r2SCAN predicts that the Al16 Rh7 Sc6 (100) surface (Fm-3m) (4 Al termination above 4 Al and Sc) has a work function of 3.86 eV.

r2SCAN with HSE06 band edges predicts that a lanthanum self-interstitial in Cu3 La3 Sb4 (I-43d) (in the growth environment that most promotes this defect) (remark: further charges may be stable) has a formation energy at the VBM for charge state +4 of 5.10 eV, a formation energy at the VBM for charge state +3 of 5.40 eV and a formation energy at the VBM for charge state +2 of 5.86 eV.

r2SCAN with HSE06 band edges gives a magnesium atom occupying a lutetium lattice site in sodium lutetium sulfide (R-3m) (in the growth environment that most promotes this defect) a defect formation energy E^f for a mid-gap Fermi level of -0.25 eV.

r2SCAN+rVV10 predicts that Cs4 O4 Pa1 (C2/m) has an E_exf per unit area of 17.4 meV Å⁻², an energy per atom required to isolate a layer from the bulk of 49 meV atom⁻¹, a monolayer DOS at E_F of 0.18 per eV per atom, a monolayer WF of 2.30 eV and a M_tot (monolayer) of 0.90 μB per formula unit.